First-principles data

- orthorhombic lanthanum indium oxide (Pnma), -1.5% uniaxial deformation along [100]: r²SCAN0 computed energy band gap 5.65 eV